Simulation summary

crystal, method, remark, "segregation energy, E_seg, with respect to the most stable bulk site in Mo (negative for attraction) [eV]"
Cl diffusion along the Σ3 (110) twist grain boundary in bcc Mo, r²SCAN, this method missed its lab check, -0.61